Within HSE06, the (110) face of La2AgCu (space group P4/mmm, tetragonal) (13.1 Å thin film) is found to have an average DOS within approximately ±0.2 eV of the Fermi level of 0.813 states/eV per atom.
Sc3Te4 (space group C2/m, monoclinic) was studied in r²SCAN+D3(BJ)-ATM, where its average DOS within approximately ±0.2 eV of the Fermi level equals 0.498 states/eV per atom.
Within LDA, LaNiGe2 (space group Cmcm, orthorhombic) is found to have an average DOS within approximately ±0.2 eV of the Fermi level of 0.474 states/eV per atom.
The (010) face of W3Mo2 (space group Fmmm, orthorhombic) (8.9 Å thin film) was studied in PBEsol (remark: doubtful), where its average DOS within approximately ±0.2 eV of the Fermi level equals 0.831 states/eV per atom.
Within r²SCAN, Hf2NiGeSi (space group C2/m, monoclinic) is found to have an average DOS within approximately ±0.2 eV of the Fermi level of 0.497 states/eV per atom.
Within LDA, the (101) face of ZrMnGe2 (space group P4/nmm, tetragonal) (10.4 Å thin film) is found to have an average DOS within approximately ±0.2 eV of the Fermi level of 0.712 states/eV per atom, a degree of spin polarisation around E_F of -9.87 % and a maximum spin magnetic moment on a single atom of 3.914 μB.
Within r²SCAN+rVV10, the (001) face of Y4RhNi (space group C2/c, monoclinic) (7.6 Å thin film) is found to have an average DOS within approximately ±0.2 eV of the Fermi level of 1.034 states/eV per atom.
Within rev-vdW-DF2, a (100) film of Hf2TaSi2 (about 14 Å thick (on the ordered crystal's own axes)) is found to have an average DOS within approximately ±0.2 eV of the Fermi level of 0.699 states/eV per atom.
Within PBEsol+SOC, the (001) face of rock-salt CeSb (12.5 Å thin film) is found to have an average DOS within approximately ±0.2 eV of the Fermi level of 4.624 states/eV per atom, a maximum spin magnetic moment on a single atom of 0.690 μB and a maximum absolute m_orb over all atomic sites of 0.754 μB.
Within r²SCAN, Ba2Mn3As2O2 (space group I4/mmm, tetragonal) (remark: not the ground state; doubtful: it relaxed to a cell whose proportions differ from the given one's by over 8%) is found to have an average DOS within approximately ±0.2 eV of the Fermi level of 0.351 states/eV per atom, a degree of spin polarisation around E_F of -47.73 % and a maximum spin magnetic moment on a single atom of 4.359 μB.
Within HSE06, the (10-11) face of Rh4Cu (space group R-3m, rhombohedral) (9.2 Å thin film) (remark: doubtful) is found to have an average DOS within approximately ±0.2 eV of the Fermi level of 0.887 states/eV per atom.
The (110) surface of ScZrP2 (space group P4/mmm) (5.2 Å film) was studied in HSE12s, where its average DOS within approximately ±0.2 eV of the Fermi level equals 0.283 states/eV per atom.
A (110) film of Ti2WRh (about 9 Å thick, with Cr for the outermost Ti) was studied in r²SCAN, where its average DOS within approximately ±0.2 eV of the Fermi level equals 0.699 states/eV per atom, its degree of spin polarisation around E_F equals 16.72 % and its maximum spin magnetic moment on a single atom equals 2.773 μB.
MnFe3Ni2 (space group P4mm, tetragonal) was studied in BEEF-vdW, where its average DOS within approximately ±0.2 eV of the Fermi level equals 1.036 states/eV per atom, its degree of spin polarisation around E_F equals -62.55 % and its maximum spin magnetic moment on a single atom equals 3.149 μB.
The (10-11) face of mu-Ta6Co7 (4.1 Å thin film) was studied in HSE06, where its average DOS within approximately ±0.2 eV of the Fermi level equals 0.630 states/eV per atom.
Within PBEsol, the (100) surface of YZrGe (space group P4/nmm) (16.5 Å film) is found to have an average DOS within approximately ±0.2 eV of the Fermi level of 1.056 states/eV per atom.